Computed values

AlZnPtCo (F-43m) | r²SCAN | optical dielectric constant (real part, 633 nm) -13 | absorptive part ε_2 of the complex permittivity for 633 nm light 28
Ti2CuBa2F14 (C2/c) | r²SCAN shifted to the HSE06 gap | n (λ = 589 nm, E at 13° to c) 1.54 | index of refraction along b at a wavelength of 589 nm 1.54 | principal refractive index at 589 nm (15° from a) 1.55
CuZnS2 (P-4m2) | r²SCAN | C_abs/V of a small sphere in water (400–700 nm) 12 μm²/μm³ | C_abs/V of a small sphere in water (700–1350 nm) 37 μm²/μm³
Ni2TlS2 (I4/mmm) | r²SCAN | slope of ln(magnetic moment) vs. ln(volume) 1.93 | modulus of hydrostatic compression 50.6 GPa
La4AuSn8 (Pmm2) | r²SCAN | La 5d PDOS at E_F (states/eV/La atom) 0.43 | La 4f PDOS at E_F (states/eV/La atom) 0.061 | Au 5d PDOS at E_F (states/eV/Au atom) 0.056 | Sn 5s PDOS at E_F (states/eV/Sn atom) 0.023 | Sn 5p PDOS at E_F (states/eV/Sn atom) 0.26
RhAgGeS4 (Imma) | r²SCAN | electron effective mass along a 0.45 m_0 | electron effective mass m_e* along the c direction 0.58 m_0 | effective mass of electrons along the crystallographic b axis 0.68 m_0
Y2BaGeN4 (Cmcm) | r²SCAN | ⟨q_Bader⟩(Ba) 1.41 e | ⟨q_Bader⟩(Y) 2.02 e | ⟨q_Bader⟩(Ge) 1.81 e | ⟨q_Bader⟩(N) -1.81 e
Sn2Pd2Mg3 (C2/m) | r²SCAN | interband contribution to ε_2 at 0.5 eV 37 | interband contribution to ε_2 at 0.75 eV 29 | interband contribution to ε_2 at 1 eV 21 | interband contribution to ε_2 at 1.25 eV 22 | interband contribution to ε_2 at 1.5 eV 28 | interband contribution to ε_2 at 2 eV 23